crystal, system, method, remark, ⁶⁷Zn C_Q [MHz]
amorphous oxide of Ga and Zn in the atomic ratio 1:5, "Zn atom (bonded to 4 O at 1.89 to 2.04 Å), defect-free quenched configuration #3", r2SCAN with semicore states, such values missed their lab check; a learned potential made the glass, -21.0